DFT results

| formula | space group | case | theory | remark | result |
|---|---|---|---|---|---|
| trigonal Au<sub>5</sub>InSn<sub>6</sub> | P-3m1 | Zn<sub>Sn</sub> defect (site 3 of 3), 1 in every 18 substituted | r²SCAN | doubtful: it includes the strain energy of another functional's geometry | ΔE<sub>sub</sub> 0.04 eV |
| rhombohedral Ti<sub>2</sub>Cr<sub>2</sub>CN<sub>3</sub> | R-3m | Va<sub>Cr</sub>[0] defect, 32-atom host supercell, chemical potentials taken from the elemental phases | HSE06 | doubtful: it includes the strain energy of another functional's geometry | E<sub>f</sub> 2.66 eV |
| tetragonal CoGa<sub>2</sub> (100) | I4/mmm | 7.9 Å slab | PBEsol | - | computed E<sub>g</sub> 0.00 eV |
| cubic PtZn<sub>3</sub> | Pm-3m | Va<sub>Pt</sub>[0] defect, Zn-rich case, periodic cell with 32 atoms | r²SCAN | - | E<sub>f</sub> 0.18 eV |
| cubic Ti<sub>2</sub>MoCu (110) | Fm-3m | 8.7 Å slab | TM | - | density of states N(E) averaged over approximately E<sub>F</sub> ± 0.2 eV 1.001 states/eV per atom |
| monoclinic ordered Cd<sub>0.8</sub>Hg<sub>0.2</sub>Te<sub>0.4</sub>Se<sub>0.6</sub> | Cm | - | PET-OMAD-S+D3(BJ) (machine-learned potential) | - | mean atomic volume 29.6 Å^3/atom |
| tetragonal CsAlTe<sub>2</sub> (100) | I4/mcm | 13.5 Å slab | r²SCAN | - | computed direct band gap 2.558 eV |
| monoclinic Y<sub>3</sub>Pt<sub>8</sub>Cu | Cm | - | MS-PBEl | - | density of states N(E) averaged over approximately E<sub>F</sub> ± 0.4 eV 0.567 states/eV per atom |